Sr7Al2Ti4V2As2O17 in #139, double counting: following, bands: pbesol, kelvin: 600 | PBEsol+DMFT at 600 K | proportion of states on the magnetic ions at the poorer edge of the DMFT band gap, defined as 0 if the gap is absent or set by a broad band: 0.00 %
NiPdO3 in #65, double counting: following, bands: r2scan, kelvin: 600 | r2SCAN+DMFT at 600 K | proportion of states on the magnetic ions at the poorer edge of the DMFT band gap, defined as 0 if the gap is absent or set by a broad band: 0.00 %
Fe7Sn in #229, double counting: fixed, bands: pbesol, kelvin: 600 | PBEsol+DMFT at 600 K with a fixed double counting | proportion of states on the magnetic ions at the poorer edge of the DMFT band gap, defined as 0 if the gap is absent or set by a broad band: 0.00 % | mean persistent Fe moment (DMFT): 1.83 μB
NbV6W2 in P-3m1, double counting: fixed, bands: r2scan, kelvin: 600 | r2SCAN+DMFT at 600 K with a fixed double counting | proportion of states on the magnetic ions at the poorer edge of the DMFT band gap, defined as 0 if the gap is absent or set by a broad band: 0.00 %
TaTc3O12 in #229 | PBEsol+DMFT at 600 K | proportion of states on the magnetic ions at the poorer edge of the DMFT band gap, defined as 0 if the gap is absent or set by a broad band: 0.00 %
BaTi2Te4 in #12, double counting: fixed, bands: r2scan, kelvin: 300 | r2SCAN+DMFT at 300 K with a fixed double counting | proportion of states on the magnetic ions at the poorer edge of the DMFT band gap, defined as 0 if the gap is absent or set by a broad band: 0.00 %
Co2HfO6 in #162, double counting: fixed, bands: pbesol, kelvin: 600 | PBEsol+DMFT at 600 K with a fixed double counting | proportion of states on the magnetic ions at the poorer edge of the DMFT band gap, defined as 0 if the gap is absent or set by a broad band: 0.00 %
ZrTi2Cr3Ge3 in #38, double counting: fixed, bands: pbesol, kelvin: 600 | PBEsol+DMFT at 600 K with a fixed double counting | proportion of states on the magnetic ions at the poorer edge of the DMFT band gap, defined as 0 if the gap is absent or set by a broad band: 0.00 %
Ti9V2Co2NiC11 in #123, double counting: fixed, bands: pbesol, kelvin: 600 | PBEsol+DMFT at 600 K with a fixed double counting | proportion of states on the magnetic ions at the poorer edge of the DMFT band gap, defined as 0 if the gap is absent or set by a broad band: 0.00 %
Sc3Co3RuPd2In3 in #44, double counting: fixed, bands: r2scan, kelvin: 600 | r2SCAN+DMFT at 600 K with a fixed double counting | proportion of states on the magnetic ions at the poorer edge of the DMFT band gap, defined as 0 if the gap is absent or set by a broad band: 0.00 %
orthorhombic TiNiSi, u: 1.0, j: 0.2, double counting: fixed, bands: r2scan, kelvin: 600 | r2SCAN+DMFT at 600 K with U = 1 eV, J = 0.2 eV and a fixed double counting | proportion of states on the magnetic ions at the poorer edge of the DMFT band gap, defined as 0 if the gap is absent or set by a broad band: 0.00 %
TiAu2 in #139 | PBEsol+DMFT at 600 K with a fixed double counting | proportion of states on the magnetic ions at the poorer edge of the DMFT band gap, defined as 0 if the gap is absent or set by a broad band: 0.00 %